First-principles data

CdPt6Sc (P4/mmm, No. 123)
functional: DFT-HSE06
E_f: -0.76 eV per atom

GaAlN2 (Cm), +1.5% biaxial strain in the (100) plane
functional: AM05
calculated band-gap energy: 2.75 eV